Formula; Symmetry; Theory; Bulk modulus [GPa]
V11Ga; Immm; r2SCAN; 145